Computed values

| Crystal | Case | Theory | Remark | Result |
|---|---|---|---|---|
| wet-etch step in which aqueous F⁻ breaks the Si-Cl bond of Si(SiH3)3-Cl (a model cluster for silicon previously etched with a halogen) | 3 additional explicit water molecules, 1 M etchant, associative mechanism | PBE0-D3(BJ)/SMD//B3LYP-D4 | this method missed its lab check; the change with temperature is unreliable; rough, as its top isn't a saddle | log10 of the reaction rate per bond in 1/s from the Eyring equation at 80 °C with 1 M etchant 5.7 |
| reduced-density amorphous InGaZnO4 (ρ = 4.75 g cm⁻³) | In atom (with a share of the trapped electrons; neighbours O at 2.13, 2.15 and 2.16 Å; nearest metal Zn at 2.51 Å; 2.85 Å from the defect) at interstitial H (charge -1; as a hydroxyl; nearest metals Ga at 2.4 Å, In at 2.5 Å, Zn at 2.7 Å, In at 2.9 Å and In at 3.0 Å) | r2SCAN | not checked against measurements; a learned potential made the glass; metals trap two of the electrons, and in HSE06 such forms are almost never as stable as charge +1; without the cell's charged background, about 0.2 eV higher per unit of positive charge; with the core hole its sign may differ | initial-state In 1s core-level shift (CLS) from the mean In binding energy in the defect-free film -0.16 eV; initial-state ΔBE(In 1s) vs. the same atom without the defect 0.40 eV |
| free-standing Hf0.5Zr0.5O2 slab (parent phase: tetragonal P42/nmc, orientation: (110), cation layers: 6) | orientation referred to a 3.6 Å × 3.6 Å × 5.2 Å cell, cation planes alternately Hf and Zr, 1 surface O replaced 1:1 with NH per 26 Å² on each face | r2SCAN+rVV10 | not checked against measurements; it may have no barrier to the lower form; sensitive to the arrangement of H; only metastable; the k-mesh can miss a band edge | E_vac − E_VBM averaged over both surfaces 5.79 eV; electron affinity χ (two-surface average) 2.67 eV; calculated band gap (counting any surface states) 3.11 eV |
| hydrolytic cleavage of the silicon–oxygen bond of the SiO2 model compound Si(OSiH3)3-OSiH3 facilitated by aqueous H3PO4 | direct reaction in 1 M etchant without forming an adduct, 3 extra explicit solvent waters | ωB97M-V/C-PCM//B3LYP-D4 | this method missed its lab check; the change with temperature is unreliable | log10 of the reaction rate per bond in 1/s from the Eyring equation at 80 °C with 1 M etchant -4.9; log10 of the reaction rate per bond in 1/s from the Eyring equation at 160 °C with 1 M etchant -3.9 |
| O vacancy in the near-interface region of crystalline monoclinic HfO2(001) on amorphous SiO2 | 5.9 Å into the monoclinic HfO2 from interface 1, total charge 0, reaction: among the atoms of the O vacancy + H2, a step that breaks Hf-H, Hf-H and Hf-H and forms Hf-H and Hf-H | r2SCAN + transition-state theory with a kT/h prefactor | one path at one site in one model; a more direct path may be much lower; not checked against measurements | order of magnitude, log10(k/s⁻¹), of the forward rate with zero-point vibrational energy correction at 125 °C 10.5; order of magnitude, log10(k/s⁻¹), of the forward rate with zero-point vibrational energy correction at 400 °C 11.7 |
| aqueous-phase Ge–Ge cleavage reaction of Ge(GeH3)(OH)2-GeH3 (a cluster model for Ge) with NH3 | direct reaction in 1 M etchant without forming an adduct, 3 extra explicit solvent waters | r2SCAN-D4/SMD//B3LYP-D4 | this method missed its lab check | ΔG(separated reactants → reactant complex) at 25 °C 14.0 kJ mol⁻¹; ΔG‡ of the first step (concerted Ge–N formation and Ge–Ge cleavage) measured from the separated reactants at 25 °C 117.5 kJ mol⁻¹; ΔG(separated reactants → intermediate) at 25 °C, with the bond cleaved and a new substituent on the central atom 109.8 kJ mol⁻¹; G(TS2) − G(separated reactants) for H transfer at 25 °C 113.4 kJ mol⁻¹; Gibbs free energy change from the separated reactants to the product complex at 25 °C 22.5 kJ mol⁻¹ |
| α-AlF3(01-12) at its fivefold site | reaction Al(hfac)3* → Al vacancy + Al(hfac)3(g) at a top Al atom (originally bonded to 5 F), 1.92 nm² cell | ωB97M-V//r2SCAN+rVV10 | not checked against measurements; a state may be metastable | E_des(etch product) 3.27 eV |
| a-In-Ga-O (cation ratio In:Ga = 2:1) | O atom (bonded to 2 In and 1 Ga; to 3 In and 1 Ga without the defect; 2.94 Å from the defect) at an O vacancy (charge +2; the missing O was bonded to 3 In and 1 Ga; nearest metals Ga at 2.1 Å, In at 2.4 Å, In at 2.6 Å, Ga at 3.2 Å and In at 3.3 Å) | r2SCAN | not checked against measurements; a learned potential made the glass; without the cell's charged background, about 0.2 eV higher per unit of positive charge; with the core hole its sign may differ | initial-state O 1s core-level shift (CLS) from the mean O binding energy in the defect-free film -0.30 eV; initial-state ΔBE(O 1s) vs. the same atom without the defect -0.21 eV |
| step in which adsorbed CH3OH and adsorbed Cl react to give adsorbed CH3O and adsorbed HCl on Ir(111) | - | optB88-vdW//rev-vdW-DF2 | the same calculation in rev-vdW-DF2 missed its lab check | E_TS − E_IS, with the reactants adsorbed separately as the initial state 1.31 eV |
| reaction SiI* → I* + Si* on Si/Ti-terminated C54-TiSi2(131) (axes a < b < c) | - | rev-vdW-DF2 | not checked against measurements; the surface itself rearranges | Δ_rE for separately adsorbed species -1.19 eV |
| silylation channel of the gas-phase SiH2Cl2 + Si2Cl6 reaction leading to SiHCl2SiCl3 + SiHCl3 | - | ωB97X-D3(BJ) | - | reaction entropy ΔS_r (298 K, 1 bar) 14.8 J/(mol K); zero-point energy difference (products minus reactants) 0.7 kJ mol⁻¹ |
| ionization equilibrium [Cu(C2H4NO2)(H2O)4]⁺ ⇌ H⁺ + [Cu(C2H4NO2)(OH)(H2O)2] + H2O in aqueous media | ligand, in any protonation state: glycinate | PBE0-D3(BJ)/SMD//B3LYP-D4 with 12 explicit outer waters | the same calculation in ωB97M-V/SMD missed its lab check; the method's mean absolute error on like measurements is 2.2 log units | −log₁₀ K_a (T = 25 °C) 4.1 |